LAK on r²SCAN geometries predicts that a Ga atom (neighbours O at 1.83, 1.85 and 1.86 Å; H at 1.64 Å; nearest metal Zn at 2.83 Å; 1.64 Å from the defect) at an O vacancy holding two H (charge 0; as two H on metals; the missing O was bonded to 2 In, 1 Ga and 1 Zn; nearest metals Ga at 1.8 Å, In at 2.2 Å, In at 2.3 Å, Zn at 2.3 Å and In at 3.6 Å) in InGaZnO4 quenched into the amorphous state at 270 K ps⁻¹ (remark: such values missed their lab check; a learned potential made the glass) has a NQCC C_Q for Ga-71 of 14.6 MHz and an EFG asymmetry parameter η of 0.65.